Calculated properties

Task: estimate the MS0 result for the (010) surface of RbSnCl3 (Amm2) (19.0 Å film) (remark: doubtful: the cells may differ in a second way, such as a distortion that only some of them made, so their differences needn't come from the stated change).
Answer: conduction band minimum below the vacuum level 3.0 eV

Q: What does r²SCAN+SOC give for NbV5W4 (P4/mmm)?
A: The calculated VBM–CBM gap is 0.0 eV.

Q: What does hybrid DFT (HSE06) give for a neutral Pt vacancy in Y2PtSi3 (Fmmm) (24-atom cell, from the pure elements) (remark: doubtful: it includes the strain energy of another functional's geometry)?
A: The defect formation energy is 3.5 eV.

Task: estimate the DFT (r2SCAN) result for a neutral interstitial H atom in NiSn2 (Fm-3m) (supercell of 24 atoms, under tin-rich conditions).
Answer: defect formation energy 1.1 eV

Task: estimate the DFT-PBEsol result for a neutral Co antisite on the vanadium site in VCo2Ga3 (P4/mmm) (periodic cell with 24 atoms).
Answer: density of states within about 0.4 eV of the Fermi energy 0.722 states/eV per atom, DOS spin polarization near E_F -9.06 %, net spin magnetisation per cell 1.675 μ_B and maximum spin magnetic moment on a single atom 0.924 μ_B

Task: estimate the DFT-PBEsol result for F substituting for O (next to 3 Ca and 3 Cd) in Ca2CdO3 (P-3m1) (1 in 12).
Answer: calculated width of the largest electronic gap close to E_F 1.934 eV and calculated gap between the highest occupied and lowest unoccupied levels 0.000 eV

Task: estimate the PET-OMAD-S (machine-learned potential) result for K4PdAs2 (R-3m).
Answer: atomic volume 35 Å^3/atom

Task: estimate the DFT-PBEsol result for an InGaTe3(010) slab (Cc) (19.2 Å thick).
Answer: surface energy 0.3 J/m²

Task: estimate the r²SCAN+rVV10 result for a V3Cr4(11-20) slab (R3m) (4.0 Å thick).
Answer: density of states within about 0.2 eV of the Fermi energy 1.422 states/eV per atom

Task: estimate the DD-r²SCANH result for Fe substituting for Ge in Bi2Ge3O9 (P63/m) (1 out of 6).
Answer: calculated width of the largest electronic gap close to E_F 2.684 eV, calculated gap between the highest occupied and lowest unoccupied levels 2.659 eV, net spin magnetisation per cell 4 μ_B and maximum spin magnetic moment on a single atom 3.485 μ_B

Q: What does AM05 give for RhAg2F8 (C2/m)?
A: The density of states within about 0.4 eV of the Fermi energy is 0.663 states/eV per atom, the DOS spin polarization near E_F is -29.62 % and the maximum spin magnetic moment on a single atom is 0.844 μ_B.

Task: estimate the hybrid DFT (HSE06) result for Zn8S4Se3Te (P3m1).
Answer: calculated width of the largest electronic gap close to E_F 1.171 eV and calculated gap between the highest occupied and lowest unoccupied levels 1.171 eV

Task: estimate the HSE12s result for a Sc2Hf3N4(10-11) slab (P-3m1) (5.4 Å thick) (remark: doubtful: it includes the strain energy of another functional's geometry).
Answer: surface energy 2.4 J/m²

Q: What does DFT (LDA) give for A15 Mo3Ir?
A: The density of states within about 0.4 eV of the Fermi energy is 1.099 states/eV per atom.

Task: estimate the DFT (LDA) result for a (100) film of MgMnGe (with a thickness of about 8 Å).
Answer: net magnetic moment μ 0.7 μB/atom

Q: What does TASK give for SrCO3 (P21/m)?
A: The calculated VBM–CBM gap is 6.3 eV.